DFT results

Calculations on NaMoO3F (P21/m, No. 11) with PET-MAD-S 1.6 (machine-learned potential) yield a volume per atom of 13.4 Å^3/atom.
With HISS, we obtain for CuNiAl3 (Cmcm) (remark: doubtful: it relaxed to a cell whose proportions differ from the given one's by over 8%) a volume per atom of 13.1 Å^3/atom.
With DFT-PBEsol, we obtain for Ga4Al2N3P3 (R3) a volume per atom of 15.2 Å^3/atom.
Calculations on scandium silver germanide (ScAgGe) (P-62m, No. 189) with DFT-PBEsol yield a volume per atom of 17.8 Å^3/atom.
With DFT-PBEsol, we obtain for intermetallic SrAgIn2Sn (I4mm, No. 107) a volume per atom of 26.2 Å^3/atom.
With DFT-PBEsol, we obtain for ytterbium nickel arsenide (YbNi2As2) (Fmmm, No. 69) (remark: doubtful: it relaxed to a cell whose proportions differ from the given one's by over 8%) a volume per atom of 15.5 Å^3/atom.
Calculations on MnCoPtNi6 (Cm) with DFT-PBEsol yield a volume per atom of 11.2 Å^3/atom.
With DFT-PBEsol, we obtain for rubidium cobalt fluoride (Rb2CoF4) (I4/mmm, No. 139) a volume per atom of 16.4 Å^3/atom.
With DFT-PBEsol, we obtain for Rb4K4Ag4As3P (Cm, No. 8) a volume per atom of 30.1 Å^3/atom.
Calculations on Y2Ge3N4O3 (P-421m, No. 113) with r2SCAN+D3(BJ) yield a volume per atom of 12.9 Å^3/atom.
With DFT (r2SCAN), we obtain for copper(II) hexafluorozirconate (C2/m, No. 12) a volume per atom of 15.8 Å^3/atom.
With HSE12, we obtain for intermetallic TiRh2Sn (Immm, No. 71) a volume per atom of 15.2 Å^3/atom.